Relaxed structures from a DFT study of the reaction NH2N(CH3)2(g) → NH2* + N(CH3)2* (dissociative adsorption; NH2 goes to the Sb atom and N(CH3)2 to the Ga atom) at two bonded surface atoms (bare Ga and bare Sb) on clean GaSb(110)

They can include metastable forms and reference structures, such as a clean host or a free molecule. Learned potentials proposed many of the starting structures, and made any amorphous part.

A slab (C2Ga30H20N2Sb30), relaxed in r2SCAN+rVV10 with the first 24 atoms held:
84
Lattice="12.9505 0 0 0 12.2098 0 0 0 27.5" pbc="T T F"
H 2.158 3.586 6
H 6.475 3.586 6
H 10.792 3.586 6
H 2.158 9.691 6
H 6.475 9.691 6
H 10.792 9.691 6
H 0 0.906 6.122
H 4.317 0.906 6.122
H 8.634 0.906 6.122
H 0 7.011 6.122
H 4.317 7.011 6.122
H 8.634 7.011 6.122
Ga 0 0 7.404
Ga 4.317 0 7.404
Ga 8.634 0 7.404
Sb 2.158 4.579 7.404
Sb 6.475 4.579 7.404
Sb 10.792 4.579 7.404
Ga 0 6.105 7.404
Ga 4.317 6.105 7.404
Ga 8.634 6.105 7.404
Sb 2.158 10.684 7.404
Sb 6.475 10.684 7.404
Sb 10.792 10.684 7.404
Ga 2.155 2.972 9.518
Ga 6.478 2.974 9.521
Ga 10.792 2.975 9.521
Ga 2.162 9.075 9.517
Ga 6.473 9.074 9.514
Ga 10.791 9.077 9.519
Sb 8.635 1.448 9.573
Sb 12.948 1.446 9.574
Sb 4.317 1.451 9.572
Sb 4.317 7.546 9.575
Sb 0 7.553 9.575
Sb 8.634 7.55 9.578
Sb 2.154 4.477 11.705
Sb 6.478 4.472 11.715
Sb 10.792 4.476 11.714
Ga -0.001 6.012 11.704
Ga 4.318 5.997 11.694
Ga 8.632 6.01 11.709
Sb 2.162 10.587 11.703
Sb 6.472 10.587 11.698
Sb 10.79 10.584 11.709
Ga 0 12.115 11.703
Ga 4.317 12.127 11.704
Ga 8.632 12.116 11.701
Sb 0.013 1.463 13.848
Sb 4.316 1.492 13.842
Sb 8.621 1.469 13.842
Sb 4.314 7.513 13.839
Ga 2.155 3.032 13.948
Ga 10.794 2.989 13.934
Sb 0.005 7.567 13.853
Sb 8.625 7.56 13.861
Ga 2.185 9.085 13.904
Ga 6.447 9.082 13.894
Ga 10.788 9.095 13.923
Ga 6.476 3.037 13.97
Ga 0.004 5.565 15.537
Ga 4.307 11.697 15.506
Ga 8.662 11.678 15.514
Ga 12.94 11.671 15.524
Ga 8.629 5.561 15.555
Ga 4.336 5.776 15.833
Sb 6.474 10.407 16.228
Sb 2.166 4.296 16.279
Sb 6.477 4.285 16.309
Sb 10.797 4.271 16.279
Sb 2.164 10.382 16.254
Sb 10.795 10.364 16.286
H 5.033 7.967 17.008
N 4.412 7.24 17.38
H 3.487 7.69 17.478
H 4.163 4.939 18.609
N 4.949 6.878 18.666
H 5.588 8.831 19.057
C 4.132 5.825 19.242
H 3.081 6.134 19.375
C 4.974 8.059 19.521
H 3.963 8.461 19.701
H 4.549 5.57 20.215
H 5.42 7.781 20.475

A slab (C2Ga30H20N2Sb30), relaxed in r2SCAN+rVV10 with the first 24 atoms held:
84
Lattice="12.9505 0 0 0 12.2098 0 0 0 27.5" pbc="T T F"
H 2.158 3.586 6
H 6.475 3.586 6
H 10.792 3.586 6
H 2.158 9.691 6
H 6.475 9.691 6
H 10.792 9.691 6
H 0 0.906 6.122
H 4.317 0.906 6.122
H 8.634 0.906 6.122
H 0 7.011 6.122
H 4.317 7.011 6.122
H 8.634 7.011 6.122
Ga 0 0 7.404
Ga 4.317 0 7.404
Ga 8.634 0 7.404
Sb 2.158 4.579 7.404
Sb 6.475 4.579 7.404
Sb 10.792 4.579 7.404
Ga 0 6.105 7.404
Ga 4.317 6.105 7.404
Ga 8.634 6.105 7.404
Sb 2.158 10.684 7.404
Sb 6.475 10.684 7.404
Sb 10.792 10.684 7.404
Ga 2.161 2.975 9.516
Ga 6.473 2.978 9.521
Ga 10.791 2.972 9.521
Ga 2.17 9.073 9.513
Ga 6.467 9.073 9.518
Ga 10.789 9.069 9.509
Sb 0.001 1.446 9.573
Sb 4.318 1.447 9.572
Sb 8.629 1.443 9.575
Sb 4.318 7.538 9.6
Sb 0.004 7.561 9.569
Sb 8.629 7.555 9.572
Sb 2.164 4.504 11.686
Sb 6.477 4.501 11.699
Sb 10.799 4.51 11.691
Ga 0.008 6.036 11.705
Ga 8.632 6.033 11.712
Sb 2.163 10.565 11.708
Sb 6.463 10.553 11.724
Sb 10.782 10.558 11.702
Ga 4.319 12.101 11.687
Ga 8.623 12.089 11.69
Ga 12.941 12.081 11.676
Ga 4.323 6.039 11.776
Sb 4.327 1.492 13.792
Sb 8.647 1.497 13.782
Sb 12.941 1.454 13.786
Ga 2.143 2.98 13.85
Ga 6.485 3.024 13.904
Ga 10.804 3.018 13.887
Sb 0.012 7.562 13.879
Sb 8.616 7.569 13.878
Ga 2.193 9.093 13.94
Ga 10.793 9.093 13.937
Sb 4.304 7.489 14.002
Ga 6.436 9.091 13.975
Ga 8.598 5.542 15.533
Ga 12.914 5.514 15.513
Ga 0.001 11.709 15.499
Ga 4.362 11.743 15.495
Ga 8.714 11.751 15.476
Ga 4.237 5.633 15.943
Sb 2.07 4.124 16.217
Sb 2.187 10.475 16.239
Sb 6.551 10.517 16.248
Sb 6.47 4.209 16.266
Sb 10.757 4.242 16.263
Sb 10.815 10.406 16.274
H 4.75 8.46 17.194
H 2.583 7.91 17.443
H 6.005 7.352 17.771
H 2.065 6.428 17.893
N 4.049 6.609 17.865
C 4.999 7.726 17.957
N 2.731 7.165 18.129
H 3.616 4.806 18.86
H 5.327 5.276 18.863
H 4.937 8.197 18.942
C 4.307 5.644 18.951
H 4.156 6.145 19.909

A slab (C2Ga30H20N2Sb30), relaxed in r2SCAN+rVV10 with the first 24 atoms held:
84
Lattice="12.9505 0 0 0 12.2098 0 0 0 27.5" pbc="T T F"
H 2.158 3.586 6
H 6.475 3.586 6
H 10.792 3.586 6
H 2.158 9.691 6
H 6.475 9.691 6
H 10.792 9.691 6
H 0 0.906 6.122
H 4.317 0.906 6.122
H 8.634 0.906 6.122
H 0 7.011 6.122
H 4.317 7.011 6.122
H 8.634 7.011 6.122
Ga 0 0 7.404
Ga 4.317 0 7.404
Ga 8.634 0 7.404
Sb 2.158 4.579 7.404
Sb 6.475 4.579 7.404
Sb 10.792 4.579 7.404
Ga 0 6.105 7.404
Ga 4.317 6.105 7.404
Ga 8.634 6.105 7.404
Sb 2.158 10.684 7.404
Sb 6.475 10.684 7.404
Sb 10.792 10.684 7.404
Ga 2.159 2.974 9.519
Ga 6.475 2.975 9.521
Ga 10.791 2.974 9.519
Ga 2.164 9.073 9.512
Ga 6.472 9.076 9.52
Ga 10.789 9.074 9.516
Sb -0.001 1.447 9.573
Sb 4.318 1.447 9.574
Sb 8.633 1.447 9.572
Sb 4.318 7.545 9.581
Sb 0.001 7.556 9.572
Sb 8.631 7.55 9.577
Sb 2.162 4.487 11.703
Sb 6.473 4.481 11.71
Sb 10.796 4.491 11.701
Ga 0.005 6.019 11.701
Ga 4.322 6.021 11.722
Ga 8.63 6.015 11.713
Sb 2.159 10.579 11.699
Sb 6.475 10.576 11.715
Sb 10.785 10.573 11.708
Ga 4.318 12.111 11.699
Ga 8.631 12.112 11.696
Ga 12.944 12.102 11.692
Sb 0.003 1.455 13.827
Sb 4.313 1.468 13.835
Sb 8.634 1.489 13.815
Ga 2.151 3.001 13.912
Ga 6.467 3.016 13.937
Ga 10.802 3.001 13.909
Sb 4.325 7.536 13.879
Sb 0.004 7.56 13.861
Sb 8.623 7.558 13.874
Ga 2.179 9.086 13.907
Ga 6.461 9.104 13.947
Ga 10.789 9.093 13.934
Ga 8.616 5.534 15.539
Ga 12.946 5.543 15.53
Ga 4.332 11.687 15.52
Ga 8.654 11.715 15.491
Ga 12.939 11.676 15.513
Ga 4.303 5.745 15.809
Sb 2.161 10.395 16.243
Sb 2.147 4.237 16.252
Sb 6.451 4.249 16.283
Sb 10.786 4.253 16.27
Sb 6.508 10.436 16.271
Sb 10.785 10.394 16.275
H 3.001 7.418 17.257
N 3.862 6.949 17.547
H 6.493 7.07 17.471
N 4.715 7.977 18.078
H 3.596 6.278 18.283
C 6.013 7.41 18.388
H 6.628 8.193 18.827
H 3.116 8.966 18.992
H 5.945 6.565 19.094
C 4.093 8.562 19.257
H 4.722 9.381 19.605
H 3.978 7.827 20.072
